We ran HSE06 with spin–orbit coupling on CdS0.1875Se0.8125/In0.6875Ga0.3125P0.5Sb0.5 on GaSb(110) (remark: this method failed a lab check: barrier for electrons) and found that its CBM of In$_{0.6875}$Ga$_{0.3125}$P$_{0.5}$Sb$_{0.5}$ relative to CdS$_{0.1875}$Se$_{0.8125}$ is 0.224 eV.